Calculations on the ligand transfer F* + Si(CH3)4 → CH3* + SiF(CH3)3, which hands CH3 to a top In atom (originally bonded to 3 O and 3 F) on fluorinated bixbyite In2O3(111) with 3.4 F/nm² (surface area of 1.78 nm² per cell) with r²SCAN+rVV10 yield a r(C–In) for the newly formed bond, product of 2.20 Å.
With r²SCAN+rVV10, we obtain for the reaction CBr4(g) → CBr3* + Br* (dissociative adsorption; CBr3 goes to the In atom and Br to the P atom) at the two atoms of one dimer (bare In and bare P) on pristine mixed-dimer-terminated InP(001)-2×4 (A = 2.77 nm² per surface cell) a r(C-In), bond formed, in the product geometry of 2.23 Å and a r(Br-P), bond formed, in the product geometry of 2.30 Å.